DFT results

Calculations on ordered Hg₀.₂₅Cd₀.₇₅Te (space group I-42m, No. 121) with r2SCAN+rVV10 yield a lattice thermal conductivity along the a axis at room temperature from the Boltzmann transport equation with r2SCAN of 1.24 W/m·K, a lattice contribution to the thermal conductivity along b at room temperature (Boltzmann transport, r2SCAN meta-GGA) of 1.24 W/m·K, a lattice thermal conductivity along the c axis at room temperature (BTE, r2SCAN) of 1.23 W/m·K, a phonon mean free path at which the normalized cumulative κ_L reaches 0.5 (BTE with r2SCAN, T = 300 K) of 34.7 nm, a mean κ_lat at room temperature with no phonon–isotope scattering (r2SCAN phonon BTE) of 1.24 W/m·K and a proportion of heat-carrying phonon scattering due to four-phonon interactions in an r2SCAN BTE calculation at room temperature of 34.0 %.
Calculations on Nb₅Ge₃B (space group P6₃/mcm, No. 193) with r2SCAN yield a K_0 of 199 GPa.
Calculations on Mg₂IrCu₃ (space group R-3m, No. 166) with r2SCAN yield a modulus of elasticity in shear of 52 GPa and a modulus of elasticity of 139 GPa.
With r2SCAN, we obtain for Ta₂NiAs (space group P2₁/m, No. 11) a density ρ of 13.59 g/cc, a cohesive energy (E_coh) of 6.28 eV/atom and a density of states at the Fermi energy of 0.47 per eV per atom.